DFT results

| formula | space group | theory | computed direct band gap [eV] |
|---|---|---|---|
| RhAsSe | #198 | HSE06 | 1.981 |